Calculated properties

PBEsol predicts that orthorhombic Fe2PtCo [Cmmm, orthorhombic] has a density of states within about 0.2 eV of the Fermi energy of 0.924 states/eV per atom, a mean Fermi speed of 3.062 10⁵ m/s, a spin polarization near the Fermi level of -51.95 %, a maximum spin magnetic moment on a single atom of 2.623 μB, an intraband plasma frequency ωp (isotropic average) of 5.609 eV and a direction-averaged resistivity scaling figure of merit (ρ0λ) of 8.003 10⁻¹⁶ Ω m².